* perovskite EuMnO3: r2SCAN+D4 Eu spin magnetic moment m_s 6.27 μB, Mn spin magnetic moment m_s 3.03 μB
* orthorhombic EuBiW2O9 (europium bismuth tungsten oxide) (space group Pnma, #62): HSE06+D3 Eu spin magnetic moment m_s 5.88 μB